Computed values

transition-state theory on rev-vdW-DF2//r2SCAN+rVV10 gives the reaction HfI4 → HfI3* + I* at a full inhibitor layer of pyridine (bound by pyridine → C5H4N* + ½ H2; 4.7 per nm²), less one molecule per cell, on bare W(110) (1.48 nm² cell, gas at 10 Pa) (remark: not checked against measurements; from a constrained structure, not a true saddle; the inhibitors move aside, over an unknown barrier; the rate leaves out the wait in a deeper state, so may be far too fast; the top may be a constrained point on the way into the layer; with estimated vibrations) a Arrhenius activation energy of the reaction from the adsorbed state (250 °C) of 0.21 eV, a log10 of the rate constant of the reaction from the adsorbed state in s⁻¹ (250 °C) of 10.2, a log10 of the reverse rate constant in s⁻¹ (250 °C) of -4.0 and a log10 of the reaction probability per collision (250 °C) of -0.3. transition-state theory on HSE06-D3(BJ)//r2SCAN+rVV10 gives the reaction [C2H3O2]* + Hf(MeCp)2Me2 → Me* + [C2H3O2]Hf(MeCp)2Me (Hf(MeCp)2Me2 = dimethylbis(methylcyclopentadienyl)hafnium) at a full inhibitor layer of acetic acid (bound by AcOH + OH* → C2H3O2* + H2O; 3.4 per nm²) on a-SiO₂ (4.1 OH/nm²) (1.45 nm² supercell, gas pressure 10 Pa) (remark: not checked against measurements; an unconfirmed saddle; one patch of a glass that a learned potential made; the slab has a lower form; with estimated vibrations) a Arrhenius activation energy of the reaction from the adsorbed state (250 °C) of 1.53 eV, a log10 of the rate constant of the reaction from the adsorbed state in s⁻¹ (250 °C) of -2.4, a log10 of the reverse rate constant in s⁻¹ (250 °C) of -7.0 and a log10 of the reaction probability per collision (250 °C) of -12.7.